First-principles data

formula & symmetry & system & theory & computed widest DOS gap near the Fermi level E$_F$ [eV] & computed electronic gap between occupied and empty levels [eV] \\
\hline
K3TaO8 & I-42m & neutral O vacancy (5-fold site), 24-atom cell & SCAN & 3.831 & 3.831 \\